First-principles data

r2SCAN+SOC predicts that tetragonal Ge2V (I4/mmm) has a density of states within about 0.2 eV of the Fermi level of 0.407 states/eV per atom and a mean Fermi velocity of 5.168 10⁵ m/s.
r2SCAN meta-GGA predicts that tetragonal PtTa2 (I4/mcm) has a density of states within about 0.2 eV of the Fermi level of 0.634 states/eV per atom, a Drude plasma energy (mean over directions) of 3.607 eV, a Drude plasma energy (in the basal plane) of 3.479 eV, a Drude plasma energy (along c) of 3.850 eV, a resistivity times mean free path, ρλ (mean over directions) of 15.53 10⁻¹⁶ Ω m² and a resistivity times mean free path, ρλ (in the basal plane) of 16.93 10⁻¹⁶ Ω m².